Simulation summary

CoNiCu (space group Cm) was studied in MACE-MPA-0 (machine-learned potential), where its volume per atom equals 11.2 Å3/atom.
Within DFT (PBE), Mn2Al2PbSn (space group P4mm) is found to have a magnetic moment per atom of 0.56 μB/atom.